Calculated properties

Within r²SCAN, the $\mathrm{Br_{Si}}$ defect (site 1 of 3) in barium disilicide in Pnma, #62 (1 in every 16 substituted) is found to have a net spin moment of the cell of 1 μB and a largest spin moment on one atom of 0.127 μB.
Within r²SCAN, the $\mathrm{V_{Mg}}^{0}$ defect (12-fold site) in Mg$_3$Sc$_4$Cu in P4/mmm, #123 (32-atom supercell, elemental reference states) is found to have a defect formation energy of 1.9 eV.